Relaxed structures from a DFT study of CH3CH2CH2C adsorbed on Al/Cu-terminated η2-CuAl(001) (axes b < c < a)

They can include metastable forms and reference structures, such as a clean host or a free molecule. Learned potentials proposed many of the starting structures, and made any amorphous part.

A slab (Al60C4Cu55H7), relaxed in rev-vdW-DF2 with the first 80 atoms held:
126
Lattice="11.861 0 0 -5.7262 10.3872 0 0 0 30" pbc="T T F"
Al 3.222 1.439 6
Cu 5.719 1.651 6.026
Al -0.295 3.516 6
Cu 2.202 3.728 6.026
Al 8.048 5.594 6
Cu -1.315 5.806 6.026
Al 4.531 7.671 6
Cu 7.028 7.883 6.026
Al 1.013 9.749 6
Cu 3.511 9.961 6.026
Al 8.217 1.863 6.053
Al 4.699 3.94 6.053
Al 1.182 6.018 6.053
Al -2.335 8.095 6.053
Al 6.008 10.173 6.053
Cu 1.074 1.818 7.314
Cu 9.417 3.895 7.314
Cu 5.9 5.973 7.314
Cu 2.382 8.05 7.314
Cu -1.135 10.128 7.314
Cu 10.333 1.429 7.399
Cu 6.815 3.507 7.399
Cu 3.298 5.584 7.399
Cu -0.219 7.662 7.399
Cu -3.737 9.739 7.399
Al 5.745 1.694 8.638
Al 2.228 3.772 8.638
Al -1.29 5.849 8.638
Al 7.054 7.926 8.638
Al 3.536 10.004 8.638
Al 2.954 0.985 8.86
Al -0.563 3.063 8.86
Al 7.78 5.14 8.86
Al 4.263 7.217 8.86
Al 0.745 9.295 8.86
Al 0.163 0.276 9.083
Al 8.507 2.353 9.083
Al 4.989 4.431 9.083
Al 1.472 6.508 9.083
Al -2.046 8.586 9.083
Cu 7.436 0.541 10.321
Cu 3.919 2.618 10.321
Cu 0.401 4.696 10.321
Cu -3.116 6.773 10.321
Cu 5.227 8.851 10.321
Cu 4.834 0.152 10.406
Cu 1.317 2.229 10.406
Cu -2.201 4.307 10.406
Cu 6.143 6.384 10.406
Cu 2.625 8.462 10.406
Al 9.552 0.107 11.668
Cu 0.189 0.319 11.694
Al 2.686 0.531 11.72
Al 6.035 2.185 11.668
Cu 8.532 2.397 11.694
Al -0.832 2.608 11.72
Al 2.517 4.262 11.668
Cu 5.015 4.474 11.694
Al 7.512 4.686 11.72
Al -1 6.34 11.668
Cu 1.497 6.551 11.694
Al 3.995 6.763 11.72
Al -4.518 8.417 11.668
Cu -2.02 8.629 11.694
Al 0.477 8.841 11.72
Cu 7.404 0.486 12.982
Cu 3.886 2.564 12.982
Cu 0.369 4.641 12.982
Cu -3.148 6.718 12.982
Cu 5.195 8.796 12.982
Cu 4.802 0.097 13.067
Cu 1.284 2.175 13.067
Cu -2.233 4.252 13.067
Cu 6.111 6.33 13.067
Cu 2.593 8.407 13.067
Al 0.214 0.362 14.305
Al 8.557 2.44 14.305
Al 5.04 4.517 14.305
Al 1.523 6.595 14.305
Al -1.995 8.672 14.305
Al 5.771 1.782 14.519
Al 2.268 3.825 14.53
Al -1.262 5.911 14.527
Al 7.12 7.992 14.516
Al 3.559 10.045 14.553
Al 2.983 1.028 14.751
Al -0.531 3.12 14.766
Al 7.803 5.187 14.752
Al 4.306 7.276 14.797
Al 0.776 9.361 14.794
Cu 3.215 5.439 16.038
Cu -0.306 7.519 16.036
Cu 7.681 0.977 16.126
Cu 10.259 1.304 16.081
Cu 6.721 3.377 16.084
Cu 5.488 9.274 16.119
Cu -3.804 9.591 16.084
Cu 4.184 3.048 16.193
Cu 0.638 5.096 16.174
Cu -2.868 7.211 16.191
Al 0.604 0.983 17.126
Al 8.911 3.073 17.139
Al 5.37 5.173 17.151
Al 1.773 7.019 17.242
Al -1.58 9.276 17.151
Cu 3.077 1.119 17.261
Al 5.558 1.282 17.331
Cu -0.476 3.209 17.286
Al 2.014 3.381 17.325
Cu 7.84 5.31 17.262
Al -1.53 5.47 17.32
Cu 4.271 7.415 17.344
Al 6.783 7.563 17.326
Cu 0.917 9.397 17.337
Al 3.438 9.843 17.377
C 2.591 8.396 18.376
H 4.594 10.268 19.509
C 2.515 8.288 19.907
H 2.151 7.287 20.207
H 4.607 7.857 20.246
H 1.762 9.003 20.29
C 4.334 9.983 20.548
C 3.838 8.545 20.643
H 9.301 0.31 20.904
H 5.252 10.135 21.136
H 3.7 8.285 21.707

A slab (Al60C4Cu55H7), relaxed in rev-vdW-DF2 with the first 80 atoms held:
126
Lattice="11.861 0 0 -5.7262 10.3872 0 0 0 30" pbc="T T F"
Al 3.222 1.439 6
Cu 5.719 1.651 6.026
Al -0.295 3.516 6
Cu 2.202 3.728 6.026
Al 8.048 5.594 6
Cu -1.315 5.806 6.026
Al 4.531 7.671 6
Cu 7.028 7.883 6.026
Al 1.013 9.749 6
Cu 3.511 9.961 6.026
Al 8.217 1.863 6.053
Al 4.699 3.94 6.053
Al 1.182 6.018 6.053
Al -2.335 8.095 6.053
Al 6.008 10.173 6.053
Cu 1.074 1.818 7.314
Cu 9.417 3.895 7.314
Cu 5.9 5.973 7.314
Cu 2.382 8.05 7.314
Cu -1.135 10.128 7.314
Cu 10.333 1.429 7.399
Cu 6.815 3.507 7.399
Cu 3.298 5.584 7.399
Cu -0.219 7.662 7.399
Cu -3.737 9.739 7.399
Al 5.745 1.694 8.638
Al 2.228 3.772 8.638
Al -1.29 5.849 8.638
Al 7.054 7.926 8.638
Al 3.536 10.004 8.638
Al 2.954 0.985 8.86
Al -0.563 3.063 8.86
Al 7.78 5.14 8.86
Al 4.263 7.217 8.86
Al 0.745 9.295 8.86
Al 0.163 0.276 9.083
Al 8.507 2.353 9.083
Al 4.989 4.431 9.083
Al 1.472 6.508 9.083
Al -2.046 8.586 9.083
Cu 7.436 0.541 10.321
Cu 3.919 2.618 10.321
Cu 0.401 4.696 10.321
Cu -3.116 6.773 10.321
Cu 5.227 8.851 10.321
Cu 4.834 0.152 10.406
Cu 1.317 2.229 10.406
Cu -2.201 4.307 10.406
Cu 6.143 6.384 10.406
Cu 2.625 8.462 10.406
Al 9.552 0.107 11.668
Cu 0.189 0.319 11.694
Al 2.686 0.531 11.72
Al 6.035 2.185 11.668
Cu 8.532 2.397 11.694
Al -0.832 2.608 11.72
Al 2.517 4.262 11.668
Cu 5.015 4.474 11.694
Al 7.512 4.686 11.72
Al -1 6.34 11.668
Cu 1.497 6.551 11.694
Al 3.995 6.763 11.72
Al -4.518 8.417 11.668
Cu -2.02 8.629 11.694
Al 0.477 8.841 11.72
Cu 7.404 0.486 12.982
Cu 3.886 2.564 12.982
Cu 0.369 4.641 12.982
Cu -3.148 6.718 12.982
Cu 5.195 8.796 12.982
Cu 4.802 0.097 13.067
Cu 1.284 2.175 13.067
Cu -2.233 4.252 13.067
Cu 6.111 6.33 13.067
Cu 2.593 8.407 13.067
Al 0.214 0.362 14.305
Al 8.557 2.44 14.305
Al 5.04 4.517 14.305
Al 1.523 6.595 14.305
Al -1.995 8.672 14.305
Al 5.771 1.756 14.527
Al 2.293 3.836 14.518
Al 7.079 8.015 14.518
Al 3.578 10.056 14.528
Al -1.266 5.889 14.555
Al 2.978 1.031 14.751
Al -0.522 3.12 14.794
Al 7.809 5.205 14.795
Al 4.293 7.26 14.751
Al 0.779 9.351 14.766
Cu 10.249 1.284 16.037
Cu 6.732 3.361 16.037
Cu 0.666 5.118 16.12
Cu 3.231 5.437 16.083
Cu -2.871 7.208 16.121
Cu -0.291 7.538 16.083
Cu -3.832 9.608 16.085
Cu 7.671 0.938 16.164
Cu 4.168 3.057 16.194
Cu 5.492 9.279 16.192
Al 5.458 5.121 17.147
Al 1.911 7.212 17.135
Al -1.641 9.308 17.136
Al 0.542 1.017 17.151
Cu 3.012 1.156 17.26
Al 5.507 1.315 17.32
Al 8.802 2.848 17.262
Cu -0.562 3.262 17.338
Al 1.955 3.407 17.329
Cu 7.954 5.238 17.337
Cu 4.385 7.35 17.26
Al 6.867 7.509 17.329
Cu 0.833 9.443 17.287
Al 3.321 9.612 17.321
Al -1.382 5.688 17.37
C -2.246 4.253 18.372
C 9.551 4.163 19.901
H 8.587 2.231 19.967
H 7.472 3.605 20.054
H -1.339 3.808 20.297
H -2.464 5.166 20.344
C 8.447 3.235 20.421
C 8.422 3.107 21.941
H 7.619 2.435 22.275
H 9.375 2.709 22.321
H 8.257 4.088 22.414

A slab (Al60C4Cu55H7), relaxed in rev-vdW-DF2 with the first 80 atoms held:
126
Lattice="11.861 0 0 -5.7262 10.3872 0 0 0 30" pbc="T T F"
Al 3.222 1.439 6
Cu 5.719 1.651 6.026
Al -0.295 3.516 6
Cu 2.202 3.728 6.026
Al 8.048 5.594 6
Cu -1.315 5.806 6.026
Al 4.531 7.671 6
Cu 7.028 7.883 6.026
Al 1.013 9.749 6
Cu 3.511 9.961 6.026
Al 8.217 1.863 6.053
Al 4.699 3.94 6.053
Al 1.182 6.018 6.053
Al -2.335 8.095 6.053
Al 6.008 10.173 6.053
Cu 1.074 1.818 7.314
Cu 9.417 3.895 7.314
Cu 5.9 5.973 7.314
Cu 2.382 8.05 7.314
Cu -1.135 10.128 7.314
Cu 10.333 1.429 7.399
Cu 6.815 3.507 7.399
Cu 3.298 5.584 7.399
Cu -0.219 7.662 7.399
Cu -3.737 9.739 7.399
Al 5.745 1.694 8.638
Al 2.228 3.772 8.638
Al -1.29 5.849 8.638
Al 7.054 7.926 8.638
Al 3.536 10.004 8.638
Al 2.954 0.985 8.86
Al -0.563 3.063 8.86
Al 7.78 5.14 8.86
Al 4.263 7.217 8.86
Al 0.745 9.295 8.86
Al 0.163 0.276 9.083
Al 8.507 2.353 9.083
Al 4.989 4.431 9.083
Al 1.472 6.508 9.083
Al -2.046 8.586 9.083
Cu 7.436 0.541 10.321
Cu 3.919 2.618 10.321
Cu 0.401 4.696 10.321
Cu -3.116 6.773 10.321
Cu 5.227 8.851 10.321
Cu 4.834 0.152 10.406
Cu 1.317 2.229 10.406
Cu -2.201 4.307 10.406
Cu 6.143 6.384 10.406
Cu 2.625 8.462 10.406
Al 9.552 0.107 11.668
Cu 0.189 0.319 11.694
Al 2.686 0.531 11.72
Al 6.035 2.185 11.668
Cu 8.532 2.397 11.694
Al -0.832 2.608 11.72
Al 2.517 4.262 11.668
Cu 5.015 4.474 11.694
Al 7.512 4.686 11.72
Al -1 6.34 11.668
Cu 1.497 6.551 11.694
Al 3.995 6.763 11.72
Al -4.518 8.417 11.668
Cu -2.02 8.629 11.694
Al 0.477 8.841 11.72
Cu 7.404 0.486 12.982
Cu 3.886 2.564 12.982
Cu 0.369 4.641 12.982
Cu -3.148 6.718 12.982
Cu 5.195 8.796 12.982
Cu 4.802 0.097 13.067
Cu 1.284 2.175 13.067
Cu -2.233 4.252 13.067
Cu 6.111 6.33 13.067
Cu 2.593 8.407 13.067
Al 0.214 0.362 14.305
Al 8.557 2.44 14.305
Al 5.04 4.517 14.305
Al 1.523 6.595 14.305
Al -1.995 8.672 14.305
Al 2.254 3.859 14.519
Al -1.249 5.902 14.53
Al 7.081 7.989 14.527
Al 3.602 10.069 14.516
Al 5.768 1.735 14.553
Al 2.985 1.051 14.795
Al -0.534 3.105 14.751
Al 7.812 5.197 14.765
Al 4.286 7.265 14.752
Al 0.789 9.353 14.797
Cu -0.302 7.517 16.038
Cu -3.823 9.596 16.036
Cu 7.697 0.965 16.119
Cu 10.266 1.281 16.085
Cu 4.164 3.055 16.126
Cu 6.742 3.382 16.08
Cu 3.203 5.455 16.084
Cu 0.667 5.125 16.192
Cu -2.88 7.173 16.173
Cu 5.476 9.288 16.191
Al 8.948 3.061 17.126
Al 5.394 5.15 17.139
Al 0.629 0.966 17.151
Al 1.853 7.25 17.151
Al -1.745 9.095 17.243
Cu 3.126 1.086 17.338
Cu -0.44 3.196 17.261
Al 2.041 3.359 17.331
Cu 7.867 5.287 17.286
Al -1.504 5.459 17.325
Cu 4.323 7.387 17.262
Al 6.814 7.547 17.32
Cu 0.754 9.493 17.343
Al 3.266 9.64 17.326
Al 5.646 1.532 17.376
C 4.801 0.083 18.377
H 6.764 2.004 19.5
C -0.996 10.364 19.907
H -1.334 9.355 20.21
H 1.106 9.982 20.245
H 3.961 0.674 20.291
C 6.511 1.716 20.539
C 6.048 0.267 20.641
H 5.735 2.414 20.893
H 7.425 1.892 21.126
H 5.918 0.008 21.706

A slab (Al60C4Cu55H7), relaxed in rev-vdW-DF2 with the first 80 atoms held:
126
Lattice="11.861 0 0 -5.7262 10.3872 0 0 0 30" pbc="T T F"
Al 3.222 1.439 6
Cu 5.719 1.651 6.026
Al -0.295 3.516 6
Cu 2.202 3.728 6.026
Al 8.048 5.594 6
Cu -1.315 5.806 6.026
Al 4.531 7.671 6
Cu 7.028 7.883 6.026
Al 1.013 9.749 6
Cu 3.511 9.961 6.026
Al 8.217 1.863 6.053
Al 4.699 3.94 6.053
Al 1.182 6.018 6.053
Al -2.335 8.095 6.053
Al 6.008 10.173 6.053
Cu 1.074 1.818 7.314
Cu 9.417 3.895 7.314
Cu 5.9 5.973 7.314
Cu 2.382 8.05 7.314
Cu -1.135 10.128 7.314
Cu 10.333 1.429 7.399
Cu 6.815 3.507 7.399
Cu 3.298 5.584 7.399
Cu -0.219 7.662 7.399
Cu -3.737 9.739 7.399
Al 5.745 1.694 8.638
Al 2.228 3.772 8.638
Al -1.29 5.849 8.638
Al 7.054 7.926 8.638
Al 3.536 10.004 8.638
Al 2.954 0.985 8.86
Al -0.563 3.063 8.86
Al 7.78 5.14 8.86
Al 4.263 7.217 8.86
Al 0.745 9.295 8.86
Al 0.163 0.276 9.083
Al 8.507 2.353 9.083
Al 4.989 4.431 9.083
Al 1.472 6.508 9.083
Al -2.046 8.586 9.083
Cu 7.436 0.541 10.321
Cu 3.919 2.618 10.321
Cu 0.401 4.696 10.321
Cu -3.116 6.773 10.321
Cu 5.227 8.851 10.321
Cu 4.834 0.152 10.406
Cu 1.317 2.229 10.406
Cu -2.201 4.307 10.406
Cu 6.143 6.384 10.406
Cu 2.625 8.462 10.406
Al 9.552 0.107 11.668
Cu 0.189 0.319 11.694
Al 2.686 0.531 11.72
Al 6.035 2.185 11.668
Cu 8.532 2.397 11.694
Al -0.832 2.608 11.72
Al 2.517 4.262 11.668
Cu 5.015 4.474 11.694
Al 7.512 4.686 11.72
Al -1 6.34 11.668
Cu 1.497 6.551 11.694
Al 3.995 6.763 11.72
Al -4.518 8.417 11.668
Cu -2.02 8.629 11.694
Al 0.477 8.841 11.72
Cu 7.404 0.486 12.982
Cu 3.886 2.564 12.982
Cu 0.369 4.641 12.982
Cu -3.148 6.718 12.982
Cu 5.195 8.796 12.982
Cu 4.802 0.097 13.067
Cu 1.284 2.175 13.067
Cu -2.233 4.252 13.067
Cu 6.111 6.33 13.067
Cu 2.593 8.407 13.067
Al 0.214 0.362 14.305
Al 8.557 2.44 14.305
Al 5.04 4.517 14.305
Al 1.523 6.595 14.305
Al -1.995 8.672 14.305
Al 5.787 1.748 14.527
Al 2.254 3.834 14.527
Al -1.225 5.913 14.519
Al 7.08 7.97 14.547
Al 3.561 10.093 14.517
Al 2.987 1.04 14.766
Al -0.54 3.108 14.751
Al 7.819 5.2 14.795
Al 4.294 7.281 14.794
Al 0.775 9.337 14.751
Cu 6.729 3.363 16.037
Cu 3.215 5.439 16.038
Cu 10.236 1.298 16.085
Cu -2.851 7.195 16.119
Cu -0.286 7.514 16.084
Cu 5.471 9.285 16.118
Cu -3.812 9.613 16.083
Cu 7.699 0.97 16.191
Cu 4.151 3.012 16.165
Cu 0.65 5.134 16.193
Al 0.567 0.997 17.136
Al 8.884 3.095 17.15
Al -1.609 9.288 17.135
Al 1.94 7.197 17.15
Cu 3.039 1.129 17.287
Al 5.529 1.302 17.321
Cu -0.506 3.233 17.261
Al 1.989 3.393 17.322
Al 5.271 4.906 17.281
Cu 7.781 5.34 17.34
Al -1.563 5.484 17.33
Cu 4.435 7.317 17.336
Al 6.949 7.744 17.35
Cu 0.866 9.428 17.26
Al 3.347 9.588 17.326
C 6.081 6.308 18.374
C 6.084 6.333 19.906
H 7.346 8.07 20.108
H 5.609 8.424 20.142
H 6.837 5.62 20.291
H 5.112 5.981 20.302
C 6.374 7.713 20.505
C 6.412 7.72 22.031
H 7.183 7.032 22.411
H 5.445 7.402 22.449
H 6.633 8.723 22.424

A slab (Al60C4Cu55H7), relaxed in rev-vdW-DF2 with the first 80 atoms held:
126
Lattice="11.861 0 0 -5.7262 10.3872 0 0 0 30" pbc="T T F"
Al 3.222 1.439 6
Cu 5.719 1.651 6.026
Al -0.295 3.516 6
Cu 2.202 3.728 6.026
Al 8.048 5.594 6
Cu -1.315 5.806 6.026
Al 4.531 7.671 6
Cu 7.028 7.883 6.026
Al 1.013 9.749 6
Cu 3.511 9.961 6.026
Al 8.217 1.863 6.053
Al 4.699 3.94 6.053
Al 1.182 6.018 6.053
Al -2.335 8.095 6.053
Al 6.008 10.173 6.053
Cu 1.074 1.818 7.314
Cu 9.417 3.895 7.314
Cu 5.9 5.973 7.314
Cu 2.382 8.05 7.314
Cu -1.135 10.128 7.314
Cu 10.333 1.429 7.399
Cu 6.815 3.507 7.399
Cu 3.298 5.584 7.399
Cu -0.219 7.662 7.399
Cu -3.737 9.739 7.399
Al 5.745 1.694 8.638
Al 2.228 3.772 8.638
Al -1.29 5.849 8.638
Al 7.054 7.926 8.638
Al 3.536 10.004 8.638
Al 2.954 0.985 8.86
Al -0.563 3.063 8.86
Al 7.78 5.14 8.86
Al 4.263 7.217 8.86
Al 0.745 9.295 8.86
Al 0.163 0.276 9.083
Al 8.507 2.353 9.083
Al 4.989 4.431 9.083
Al 1.472 6.508 9.083
Al -2.046 8.586 9.083
Cu 7.436 0.541 10.321
Cu 3.919 2.618 10.321
Cu 0.401 4.696 10.321
Cu -3.116 6.773 10.321
Cu 5.227 8.851 10.321
Cu 4.834 0.152 10.406
Cu 1.317 2.229 10.406
Cu -2.201 4.307 10.406
Cu 6.143 6.384 10.406
Cu 2.625 8.462 10.406
Al 9.552 0.107 11.668
Cu 0.189 0.319 11.694
Al 2.686 0.531 11.72
Al 6.035 2.185 11.668
Cu 8.532 2.397 11.694
Al -0.832 2.608 11.72
Al 2.517 4.262 11.668
Cu 5.015 4.474 11.694
Al 7.512 4.686 11.72
Al -1 6.34 11.668
Cu 1.497 6.551 11.694
Al 3.995 6.763 11.72
Al -4.518 8.417 11.668
Cu -2.02 8.629 11.694
Al 0.477 8.841 11.72
Cu 7.404 0.486 12.982
Cu 3.886 2.564 12.982
Cu 0.369 4.641 12.982
Cu -3.148 6.718 12.982
Cu 5.195 8.796 12.982
Cu 4.802 0.097 13.067
Cu 1.284 2.175 13.067
Cu -2.233 4.252 13.067
Cu 6.111 6.33 13.067
Cu 2.593 8.407 13.067
Al 0.214 0.362 14.305
Al 8.557 2.44 14.305
Al 5.04 4.517 14.305
Al 1.523 6.595 14.305
Al -1.995 8.672 14.305
Al 5.811 1.76 14.516
Al -1.263 5.936 14.519
Al 7.094 7.979 14.53
Al 3.564 10.066 14.527
Al 2.25 3.812 14.553
Al 2.997 1.043 14.797
Al -0.532 3.128 14.795
Al 7.81 5.183 14.752
Al 4.295 7.274 14.765
Al 0.769 9.342 14.752
Cu 10.246 1.286 16.036
Cu -3.82 9.594 16.038
Cu 4.179 3.042 16.119
Cu 6.748 3.359 16.085
Cu 0.646 5.132 16.126
Cu 3.224 5.459 16.08
Cu -0.314 7.532 16.084
Cu 7.685 0.979 16.191
Cu -2.851 7.203 16.192
Cu 5.464 9.25 16.173
Al 5.431 5.139 17.126
Al 1.876 7.228 17.139
Al 0.464 0.785 17.243
Al 8.973 3.043 17.151
Al -1.665 9.327 17.152
Cu 2.963 1.183 17.343
Al 5.474 1.33 17.326
Cu -0.391 3.164 17.338
Cu 7.903 5.274 17.261
Al -1.477 5.436 17.331
Cu 4.35 7.364 17.286
Al 6.84 7.536 17.325
Cu 0.805 9.465 17.262
Al 3.297 9.624 17.32
Al 2.128 3.609 17.376
C 1.284 2.161 18.377
H 3.236 4.094 19.5
C 1.212 2.054 19.907
H 0.879 1.044 20.21
H 3.316 1.685 20.248
H 0.439 2.747 20.289
C 2.982 3.804 20.54
C 2.528 2.353 20.642
H 2.202 4.498 20.891
H 3.894 3.986 21.127
H 2.397 2.094 21.707
